First-principles data

Q: What does WC give for the (110) surface of AuAlGa (F-43m) (6.4 Å film) (remark: doubtful: it includes the strain energy of another functional's geometry)?
A: The surface energy γ is 1.09 J/m2.

Q: What does PBEsol give for the (010) surface of IrPtGe2 (Pmn21) (11.0 Å thin film)?
A: The surface energy γ is 2.21 J/m2.

Task: estimate the TPSS result for the (11-20) surface of GaAlO3 (R3m) (9.2 Å film) (remark: doubtful: it includes the strain energy of another functional's geometry).
Answer: surface energy γ 1.42 J/m2

Q: What does r2SCAN give for the (101) surface of ZrO2 (zirconia) (P42/nmc) (8.8 Å thin film)?
A: The surface energy γ is 1.25 J/m2.
In the lab, ZrO2 (tetragonal, P42/nmc) shows a mean surface energy of 0.9 J/m² (nanostructure, surface enthalpy, nanocrystalline samples, area from XRD crystallite size, oxide melt solution calorimetry).